Computed values

When Rh2Na2GeSe6 (C2/m, #12) is calculated with r2SCAN shifted to the HSE06 gap, the refractive index n for 589 nm light polarised normal to (001) is 3.33, the refractive index n along [010] at λ = 589 nm is 4.41 and the refractive index n_a at 589 nm is 4.70.

When Sr2IBrF2 (P4mm, #99) is calculated with r2SCAN+rVV10 shifted to the HSE06 gap, the n_o(589 nm) is 1.87 and the n (E ∥ c, λ = 589 nm) is 1.83.

When SnPb2BaBr8 (P2/m, #10) is calculated with r2SCAN shifted to the HSE06 gap+SOC, the refractive index n for 589 nm light polarised at 17° to the c axis is 2.29, the refractive index n along [010] at λ = 589 nm is 2.29 and the principal refractive index at 589 nm (17° from a) is 2.34.

We ran r2SCAN shifted to the HSE06 gap on Pb2K2RbF7 (C2/m, #12) and found that its refractive index n along [010] at λ = 589 nm is 1.60, its principal refractive index at 589 nm (3° from a) is 1.60 and its refractive index at 589 nm nearly normal to the ab plane is 1.61.